{"formula": "m-HfO2", "case": "Tc on Hf's site, charge +3", "xc": "DFT (r2SCAN)", "remark": "such values missed their lab check, which had only other elements; the frozen core may make Hf's shifts 10 to 20% too large", "initial-state Hf 4f BE shift vs. pristine bulk (one atom at 3.4 Å from the defect center, lower-valued of 2 distinct environments there) [eV]": 0.63, "initial-state ΔE_B(Hf 4f) w.r.t. perfect crystal (one atom at r = 3.4 Å from defect center, higher-valued of 2 site types at this r) [eV]": 0.75, "initial-state Hf 4f core-level binding energy shift relative to pristine bulk for an atom 3.5 Å from the defect center (3rd highest value among 3 inequivalent site types at that distance) [eV]": 0.45, "initial-state Hf 4f core-level binding-energy shift relative to the perfect crystal, averaged over 2 atoms 3.5 Å from the defect center (2nd highest value among 3 site types at that distance) [eV]": 0.54, "initial-state Hf 4f core-level binding-energy shift relative to the perfect crystal (single atom 3.5 Å from the defect center, highest value among 3 inequivalent sites at that distance) [eV]": 0.66, "Hf 4f E_B(defective) − E_B(pristine) in the initial-state picture for an atom 3.6 Å from the defect centre [eV]": 0.57}